Simulation summary

Crystal  Space group  Functional  Static dielectric constant κ
BeSiN2 (beryllium silicon nitride)  Pna21, No. 33  r²SCAN  8
Lu2Ba3O5Se  P4/mmm, No. 123  r²SCAN  49